Crystal; Space group; Case; Theory; Remark; Result
amorphous InGaZnO4 with 6.9 OH/nm²; -; "band of the symmetric Si-Cl stretch of Cl bonded to Si (the 2nd highest in wavenumber of 3 such; one mode per cell) at the reacting site after the step O-H* + Si2Cl6 → O-Si(SiCl3)Cl2* + HCl (SiCl3 = trichlorosilyl), 1.2 nm² cell"; rev-vdW-DF2; "such values missed their lab check in r2SCAN+rVV10; one small patch, and a learned potential made the glass; the product may have lower forms"; harmonic wavenumber 436 1/cm
amorphous In-Ga-Zn oxide (In:Ga:Zn = 1:3:2); -; "Zn atom (bonded to 3 O and 1 H; to 4 O without the defect; 1.66 Å from the defect) at an O vacancy holding two H (charge 0; as two H on metals; the missing O was bonded to 2 Ga and 2 Zn; nearest metals Zn at 1.9 Å, Ga at 2.0 Å, Ga at 2.1 Å, Zn at 2.4 Å and Zn at 3.4 Å)"; r2SCAN; "not checked against measurements; a learned potential made the glass; with the core hole its sign may differ"; "initial-state chemical shift of the Zn 1s binding energy from its mean in the defect-free film 0.32 eV; initial-state contribution to the Zn 1s binding energy shift, referenced to the same atom with no defect present 0.32 eV"
B1 PbSe; -; Si dopant on a Pb site (Si(Pb)); DD-RSH-CAM; -; "shortest Si–Se separation, defect charge +2 2.28 angstrom; silicon displacement from the lattice site in the +2 charge state 0.83 angstrom; shortest Si–Se separation, defect charge 0 2.50 angstrom; silicon displacement from the lattice site in the 0 charge state 0.36 angstrom"
lone B atom on free-standing 2D h-BN with a 6-atom ring vacancy, the pore rim of 6 atoms each carrying one H; -; -; rev-vdW-DF2 on r2SCAN+rVV10 geometries; "barely checked against measurements; a lower state that displaces an atom of the sheet isn't counted"; "BE at the most stable site (vs. gas-phase atom, positive if bound) 1.17 eV; energy of the most stable site referenced to the pristine-sheet adatom -0.51 eV"
an intermediate of the gas-phase ligand exchange Zr(CH3)2F2 + Al(CH3)3 → Zr(CH3)3F + Al(CH3)2F; -; singlet, with both the old and the new bonds; ωB97X-D3(BJ); -; "separation of the aluminum and fluorine atoms between which the reaction forms a bond 1.81 angstrom; Mayer bond index of the Al-F bond that the reaction creates 0.61"
Hg-doped GaN (P63mc, 1.39% of Ga sites substituted, 6.1×10²⁰ cm⁻³); -; periodic array of neutral dopants, at the undoped r2SCAN lattice; r2SCAN; not checked against measurements; "average relative change in lattice parameter for an unconstrained cell 0.198 %; relative change in lattice parameter c on relaxing the cell 0.285 %; lattice strain ε⊥c for an unconstrained cell 0.155 %; solute lattice expansion coefficient (linear strain per solute number density) 3.25 Å3; calculated shift in band-gap energy when only the dopants' lattice strain is included -0.044 eV"
β-Si3N4; -; complex formed by a C dopant on a Si site and a C dopant on a Si site (C(Si)–C(Si)), net spin 0 μB at charge 0 and 1 μB at charge -1, in a metastable form at charge 0; HSE06; "one charge is never the lowest (negative U); the pair isn't bound at some charges; such values missed their lab check"; "lattice relaxation energy in charge state 0, starting from the relaxed structure of charge state -1 0.93 eV; S (q = 0, from the q = -1 geometry) 10; effective phonon energy at charge 0, 0/-1 configuration coordinate 85 meV; lattice relaxation energy in charge state -1, starting from the relaxed structure of charge state 0 0.84 eV; S (q = -1, from the q = 0 geometry) 9.5; effective phonon energy at charge -1, 0/-1 configuration coordinate 80 meV"
Ta(CH3O)3Cl2 + CH3OH → Ta(CH3O)4Cl + HCl (gas-phase protonolysis); -; -; PW6B95-D3(BJ)//ωB97X-D3(BJ); the same calculation in ωB97M-V missed its lab check on transition metals' reaction enthalpies; ΔH_rxn at 298 K 9.2 kJ/mol
HfZrO4; Pc; Au on Hf's site, net spin 0 μB at charge -3 and 1 μB at charge -4; HISS; "it has rearranged away from the named sites; one charge is never the lowest (negative U); this method missed its lab check"; "(3-/4-) defect level above the top of the valence band 6.05 eV; (3-/4-) defect level below the bottom of the conduction band 0.44 eV"
wurtzite AlN; No. 186; Ir dopant on an Al site (Ir(Al)), charge -2, spin 1, about C3v symmetry, nucleus: Al with 4 N at 1.84 to 1.92 Å, 2.76 Å from the atom with the most spin, mean of 3 alike; PBEsol on HSE06 geometries; the isotropic part lacks core polarization; "isotropic hyperfine parameter a for ²⁷Al 1.60 MHz; ²⁷Al anisotropic hyperfine constant b (A∥ = a + 2b) 0.66 MHz"
Ti(CH2)(CH3) adsorbate on the Si/Ti-terminated Ti5Si3(0001) facet; -; -; rev-vdW-DF2; "this method missed its lab check; the program warned about an electronic state; some starts fell apart, so it may be short-lived"; formation energy referenced to solid Ti and gas-phase CH4 and H2 0.05 eV
amorphous phase of In-Ga-Zn-O with 2:1:2 cation stoichiometry; -; "O atom (bonded to 1 In, 1 Ga and 2 Zn; 2.72 Å from the defect) at an O vacancy holding one H (charge -1; as H on metal; the missing O was bonded to 1 In, 1 Ga and 1 Zn; nearest metals Ga at 1.5 Å, Zn at 1.9 Å, In at 2.0 Å, Zn at 3.4 Å and Zn at 3.7 Å)"; r2SCAN; "not checked against measurements; a learned potential made the glass; it may ionize in a larger cell; metals trap two of the electrons, and in HSE06 such forms are almost never as stable as charge +1; without the cell's charged background, about 0.2 eV higher per unit of positive charge; with the core hole its sign may differ"; "initial-state chemical shift of the O 1s binding energy from its mean in the defect-free film 0.23 eV; initial-state contribution to the O 1s binding energy shift, referenced to the same atom with no defect present -0.11 eV"
AlF3; -; recoiling Al atom, α-AlF3 structure, bonded to 6 F, 176-atom cell at 0 K, kicked along [0.3 0.7 -1 0.59], 9° from pointing at a bonded neighbour, on a line that passes 0.3 Å from the F atom 1.8 Å ahead; r2SCAN molecular dynamics; -; "highest kinetic energy reached by any atom except the primary knock-on atom after a recoil of 11.9 eV 6.3 eV; highest kinetic energy reached by any atom except the primary knock-on atom after a recoil of 17.2 eV 9.8 eV; highest kinetic energy reached by any atom except the primary knock-on atom after a recoil of 20.6 eV 11.9 eV; highest kinetic energy reached by any atom except the primary knock-on atom after a recoil of 24.8 eV 14.9 eV; highest kinetic energy reached by any atom except the primary knock-on atom after a recoil of 29.7 eV 18.1 eV; highest kinetic energy reached by any atom except the primary knock-on atom after a recoil of 35.7 eV 22.4 eV"
o-Hf0.5Zr0.5O2(100) on a-SiO2; -; "interstitial H (charge -1; 4.2 Å into the orthorhombic Hf0.5Zr0.5O2 from the interface; nearest its centre are H at 0.0 Å, Zr at 1.9 Å and Hf at 2.0 Å) in a stack"; PBEsol on HSE06 geometries; "atoms' shifts narrowly missed their lab check; one small model of the interface; the alloy is an ordered stand-in"; "mean initial-state O 1s core-level shift (CLS) in binding energy due to the defect for 2 atoms at 2.5 Å from its centre -0.15 eV; initial-state Zr 3d XPS shift produced by the defect at a single atomic site 2.5 Å from its center -0.08 eV; initial-state Zr 3d XPS shift produced by the defect at a single atomic site 2.9 Å from its center -0.05 eV; initial-state Zr 3d XPS shift produced by the defect at a single atomic site 3.0 Å from its center -0.09 eV; initial-state Hf 4f XPS shift produced by the defect at a single atomic site 3.3 Å from its center -0.18 eV; initial-state O 1s XPS shift produced by the defect at a single atomic site 3.3 Å from its center -0.13 eV"
rutile-type TiO2 with 1 substitutional Bi on the Ti sublattice and 1 interstitial H per 16-formula-unit cell; -; lowest arrangement found, stress-free, space group P1, the ideal rutile cell's axes a ≤ b; r2SCAN+rVV10; "not checked against measurements; the rutile cell can't hold a distortion that may lower it"; "cell length a 4.596 angstrom; b lattice parameter 4.675 angstrom; lattice parameter c 2.998 angstrom; V/f.u. 32.21 Å3; max. cell-angle deviation from 90° 1.0 deg"
GaAl3P4; No. 215; N dopant on a P site (N(P)), an ordered alloy, with the pure elements as reservoirs; r2SCAN with HSE06 band edges; not checked against measurements; "defect formation enthalpy with the Fermi energy at midgap 0.24 eV; preferred defect charge q with the electron chemical potential at mid-gap 0.00 e"
Cu3Pt; Pm-3m; cleavage on the (100) plane, L12 structure, cut between atomic planes 1.84 Å apart, with Cu and Pt outermost on one side and Cu on the other; r2SCAN; -; "normal traction Tn at rigid opening δ = 0.15 Å 13.6 GPa; normal traction Tn at rigid opening δ = 0.3 Å 21.6 GPa; normal traction Tn at rigid opening δ = 0.45 Å 25.1 GPa; normal traction Tn at rigid opening δ = 0.6 Å 26.0 GPa; normal traction Tn at rigid opening δ = 0.8 Å 24.3 GPa; normal traction Tn at rigid opening δ = 1.05 Å 20.2 GPa"
paratellurite (TeO2); -; Ag interstitial (Ag(i)); G0W0 from r2SCAN + r2SCAN relaxation energies; "a lower state may be missing; less sure for a partly filled d or f shell; an unsure finite-size correction; the carriers may be the host's own; a charge may not be stable; the host's gap may be too narrow; not converged with the cell's size; not checked against measurements"; (3+/2+) defect level above the top of the valence band 0.35 eV
cubic Y2O3; -; Bi dopant on an Y site (Bi(Y)), charge -3, spin 1/2, on the Y site with 6 O at a mean 2.28 Å, about C1 symmetry, nucleus: O with 4 Y at 2.23 to 2.33 Å, 3.49 Å from the atom with the most spin; r2SCAN on HSE06 geometries; "this charge is never the stable one; in a test radical the isotropic part was over 25% off the all-electron value"; "Fermi contact hyperfine coupling a_iso of ¹⁷O -14.4 MHz; electron–nuclear dipolar coupling constant T for ¹⁷O (A∥ = A_iso + 2T) -3.54 MHz"
(101) facet of SiO2 in the α-cristobalite phase capped with 4.9 OCH3 per nm²; -; "surface O atom (bonded to C and Si, and to Al of the adsorbate; 0.9 Å below the adsorbate-free surface's top heavy atom) beside reacted AlCl3 (split into AlCl2 (on O) and CH3Cl (with CH3 from the slab, with no bond to the surface)), coverage 0.61 per nm²"; r2SCAN ΔSCF on r2SCAN+rVV10 geometries; "its lab check passed, but had no case like this; other products may be lower"; "O 1s core ionization energy (relative to the vacuum level of the surface with no adsorbate, calibrated using one experimental peak) 538.85 eV; O 1s binding energy shift relative to the substrate peak 1.99 eV; initial-state contribution to the O 1s core-level shift relative to the substrate peak 2.04 eV; final-state relaxation term in BE(O 1s) − BE(substrate O 1s) -0.05 eV"
Mn-doped Si (Fd-3m, 3.12 at.% substitutional Mn, 1.5×10²¹ cm⁻³); -; periodic array of neutral dopants, at the undoped r2SCAN lattice, no spin-orbit coupling; HSE06 on r2SCAN geometries; "not checked against measurements; its carriers are neither clearly free nor bound; the valence band edge is ill-defined"; "centroid of the lowest minority-spin Mn d-derived conduction-band level above the VBM 2.19 eV; onset of the lowest minority-spin Mn d-derived states in the conduction band above the VBM 1.81 eV; top of the lowest minority-spin Mn d level in the conduction band above the valence band edge 2.31 eV; filling fraction of the lowest-lying minority-spin Mn d state in the conduction band 0.0 %; manganese share of the lowest minority-spin Mn d band in the conduction band 52 %"
amorphous In-Ga-Zn oxide (In:Ga:Zn = 2:1:1); -; "Zn atom (bonded to 4 O; 3.92 Å from the defect) at interstitial H (charge -1; as H on metal; nearest metals In at 1.8 Å, Ga at 1.9 Å, Ga at 2.7 Å, Ga at 3.2 Å and In at 3.2 Å)"; LAK on r2SCAN geometries; "such values missed their lab check; a learned potential made the glass; the structure isn't a minimum in HSE06; usually not the lowest form at this charge; includes a lasting rearrangement of the glass"; ⁶⁷Zn C_Q -22.2 MHz
interfacial Mg at coincident Ru(0001)/TaN(0001) (WC type, Ta-terminated); -; one solute atom per 1.01 nm², matched at 16:13 surface cells, rotated by 13.9°, TaN strained by 2.2% and 2.2%; PBEsol; "the same calculation in r2SCAN missed its lab check; an idealized interface, with no sites tried inside the TaN; the conductor would break within itself first"; Rice-Wang embrittlement energy per solute atom, signed negative for embrittlers and positive for cohesion enhancers, solute ending up on the Ru fracture surface -1.50 eV
second TS of Si-N bond scission by the HF2⁻ ion in aqueous solution (Si(NH2)3-NH2 cluster model of silicon nitride); -; "4 further explicit waters, etchant at 1 mol/L, associative path; at this point: Si-N breaks"; ωB97M-V/SMD//B3LYP-D4; -; "Si-N Wiberg bond order (bond to the leaving group) 0.17; central Si atomic charge (IAO) 1.81 e; IAO atomic charge on the departing N atom -0.82 e"